First-principles data

compound; symmetry; case; functional; density of states within about 0.4 eV of the Fermi level [states/eV per atom]
AlMg5Sc6; Cmmm, orthorhombic; -; MS-PBEl; 0.879
Mg2In9Ga; P4/mmm; Sn substituting for Mg, 1 in 4; r2SCAN+rVV10; 0.399